## CsHgBrCl2 (No. 140)
HSE06 results
computed minimum direct band gap: 1.19 eV

## HgBr2 (No. 62)
DD-r2SCANH with spin-orbit coupling results
computed VBM–CBM gap: 4.1 eV
experiment: HgBr2 (Cmc21): band gap 3.5 eV (end member of Hg(Br,I)2 series)